Q: What does optB88-vdW on rev-vdW-DF2 geometries give for an ordered monolayer of the aminosilane C14H16F17NSi (O-H* + R-SiMe2(NMe2) → O-SiMe2R* + HNMe2, R = 1H,1H,2H,2H-perfluorodecyl) on hydroxylated rutile SnO2(110), with 4.7 terminal OH and 4.7 bridging OH per nm² (remark: not checked against measurements; sensitive to the slab's thickness; a small difference, which magnifies errors)?
A: The reaction energy per added molecule (on going from 2.33 to 3.11 per nm², negative if favourable) is -0.2 eV.

Q: What does LAK on r²SCAN geometries give for Ti-substituted 4H-SiC (P63mc, 2.78% of Si atoms replaced, dopant density 1.3×10²¹ cm⁻³) (periodic neutral impurity centers of 3m symmetry, pseudo-cubic site with a first shell of 4 C, pristine r2SCAN lattice vectors, non-SOC calculation) (remark: not checked against measurements; another form is close in energy, and other methods may prefer it)?
A: The mean energy of the Ti d level in the conduction band (above the valence band edge) is 3.38 eV, the bottom of the Ti d level in the conduction band (above the valence band edge) is 2.85 eV, the top of the Ti d level in the conduction band (above the valence band edge) is 5.44 eV, the filling of the Ti d level in the conduction band is 0.0 % and the share on Ti of the Ti d level in the conduction band is 61 %.

Q: What does rev-vdW-DF2 give for an ordered monolayer of the thiol C11H25NS (R-SH → RS* + H*, R = 11-aminoundecyl, H* on a surface anion) on bare AlN(10-10) (2.59 molecules per nm², 2 per cell) (remark: this kind of calculation missed its lab check; such changes were mostly too negative)?
A: The change in work function on coating (the step in the vacuum level, with no band bending) is -1.44 eV.

Task: estimate the r2SCAN meta-GGA result for an O vacancy near the interface of SiO2 on the polar faces of Al0.25Ga0.75N (1.4 Å into the amorphous SiO2 from interface 1, the metal face, (0001), of Al0.25Ga0.75N against SiO2, at a site bonded to 1 Ga + 2 Si) (remark: one site in one model; a metastable level in HSE06; includes a wider rearrangement of the stack; the carrier is trapped on other atoms nearby; not converged with the cell's size; the same calculation in HSE06 missed its lab check).
Answer: transition level above valence band of Al0.25Ga0.75N (+2/+1) 2.14 eV and transition level above valence band of Al0.25Ga0.75N (+1/0) 2.22 eV

Task: estimate the HSE06 hybrid DFT result for interstitial oxygen near the 4H-SiC(11-20)/SiO2 interface (1.0 Å deep in the amorphous SiO2 measured from interface #2, number of Si bonds 2 for charge +2 e and 2 for charge -2 e) (remark: one site in one model; its rebonding leaves an atom further out short of a bond; this method missed its lab check).
Answer: transition level above valence band of 4H-SiC (0/-2) 2.50 eV, transition level below conduction band of 4H-SiC (0/-2) 0.64 eV, transition level above valence band of amorphous SiO2 (0/-2) 4.63 eV and transition level below conduction band of amorphous SiO2 (0/-2) 2.84 eV

Q: What does transition-state theory on HSE06-D3(BJ)//r²SCAN+rVV10 give for the reaction H2Se(g) → SeH* + H* (dissociative adsorption; SeH goes to the Al atom and H to the As atom) at two bonded surface atoms (bare Al and bare As) on clean AlAs(110) (1.36 nm² cell) (remark: r2SCAN+rVV10 missed its lab check on barriers)?
A: The log10 of the rate of crossing the barrier in s⁻¹ (from the gas at 1 Torr, per free site, 700 °C) is 4.6, the log10 of the rate constant of crossing the barrier in s⁻¹ (from the adsorbed state, 400 °C) is 7.5, the log10 of the rate constant of crossing the barrier in s⁻¹ (from the adsorbed state, 550 °C) is 8.6 and the log10 of the rate constant of crossing the barrier in s⁻¹ (from the adsorbed state, 700 °C) is 9.3.

Q: What does r²SCAN ΔSCF on HSE06 geometries give for an O atom (bonded to 2 Ga at 1.84 to 1.88 Å and 1 In at 2.07 Å; 4.5 Å from the defect's centre; 4.3 Å into the amorphous InGaZnO4 from the other interface) at an O vacancy (charge +2; 6.5 Å into the amorphous InGaZnO4 from the interface) in a stack of HfO2 on InGaZnO4 (both amorphous) (remark: atoms' shifts narrowly missed their lab check; one small model of the interface)?
A: The core-level O 1s binding-energy shift (relative to the mean line inside the amorphous InGaZnO4 without the defect) is 0.54 eV.

Task: estimate the CCSD(T) with measured sublimation enthalpies and rev-vdW-DF2's formation energy of the solid result for the reaction 3 MoF5(g) + 6 SiH3CH3(g) → Mo3Si(s) + 5 SiF3CH3(g) + 9 H2(g) + CH3(g).
Answer: reaction enthalpy at 298 K -24.40 eV

Task: estimate the LAK on r²SCAN geometries result for an O atom (bonded to 2 In and 1 Ga at 1.82 to 2.14 Å) in amorphous In-Ga oxide (In:Ga = 3:1) (defect-free, quenched sample 5) (remark: such values missed their lab check; a learned potential made the glass).
Answer: quadrupole coupling C_Q of ¹⁷O 3.58 MHz

Q: What does DFT (PBEsol) give for the polar Pca2₁ phase of HfO2 with 6.25 cat.% La and H on 3.12% of anion sites (zero stress, single Hf30La2O62H2 SQS, homogeneous polarization switching via the tetragonal phase) (remark: the same calculation in r2SCAN+rVV10 missed its lab check; the tetragonal structure is distorted; real films switch at far lower fields)?
A: The intrinsic coercive field from the path's steepest slope (forward) is 16.7 MV/cm and the intrinsic coercive field from the path's steepest slope (backward) is 10.7 MV/cm.

Task: estimate the r2SCAN meta-GGA result for the N(O)–Va(La) pair in rhombohedral LaAlO3 (space group R-3c, No. 167) (charge +2, atom: Al with 5 O at 1.77 to 1.89 Å, 2.1 Å from the defect).
Answer: Bader charge of Al (ground state) 2.48 e and change in the Bader charge of Al (from the perfect crystal) -0.04 e

Task: estimate the PBEsol ΔSCF on HSE06+D3(BJ) geometries result for a Mo atom (bonded to 5 S at 2.36 to 2.37 Å; 2.4 Å from the defect's centre; 2.9 Å into the monolayer MoS2 from the other interface) at an S vacancy (charge +1; spin moment 1 μB; 1.5 Å into the monolayer MoS2 from the interface) in a stack of amorphous SiO2 on monolayer MoS2 (remark: atoms' shifts narrowly missed their lab check; one small model of the interface; includes a wider rearrangement of the stack; atoms move off their sites; includes a move of the unpaired electrons, which photoemission may not show).
Answer: final-state (screening) part of the Mo 3d shift (relative to the mean line inside the monolayer MoS2 without the defect) -0.19 eV